Simulation summary

According to DFT-HSE06, Si1 W1 Zr1 (space group Pnma) has a theoretical band gap of 0.0 eV.

At the DFT-r2SCAN level, a Mg1 Mn1 P1(100) slab (space group P4/nmm) (film 7.4 angstroms in thickness) shows a theoretical band gap of 0.0 eV.

According to r2SCAN+rVV10, Pb5 Se8 Sn1 (space group C2/m) has a theoretical band gap of 0.0 eV.

At the DFT-r2SCAN level, a (001)-oriented film of Rh (approximately 9 Å thick, with Pt on the outermost Rh sites) shows a theoretical band gap of 0.0 eV.

According to DFT-HSE06, a Co1 O6 Pt1 Sr2(100) slab (space group I4/m) (film 10.5 angstroms in thickness) (remark: doubtful) has a theoretical band gap of 0.6 eV.

According to vdW-DF3-opt2, chalcopyrite ZnGeAs2 has a theoretical band gap of 0.0 eV. As measured, ZnGeAs2 (I-42d) has a band gap of 1.15 eV (chalcopyrite, 300 K).

At the DFT-r2SCAN level, S6 Se1 Te1 W4 (space group Pm) shows a theoretical band gap of 0.9 eV.

According to DFT-HSE06, S2 Se1 Te3 Zn6 (space group Cm) has a theoretical band gap of 1.8 eV.

At the DFT-r2SCAN level, the (110) surface of Y5RuCu4 (space group P4/mmm) (7.2 Å film) shows a theoretical band gap of 0.0 eV.

According to TASK, a Mo3 Ti1(010) slab (space group Cmmm) (film 6.7 angstroms in thickness) has a theoretical band gap of 0.0 eV.

According to DFT-HSE06, Ag3 Au4 (space group Immm) has a theoretical band gap of 0.0 eV.

According to DFT-HSE06, the (10-10) surface of Zr3Ti3GeSi2 (space group P-62m) (6.1 Å film) has a theoretical band gap of 0.0 eV.